First-principles data

formula & space group & theory & remark & energy of mixing ΔE$_{mix}$ (reference states: InTe and AlTe, both in space group I4/mcm) [meV/atom] \\
\hline
ordered Al$_{0.5}$In$_{0.5}$Te & I222, #23 & LAK & doubtful: it includes the strain energy of another functional's geometry & 12.99 \\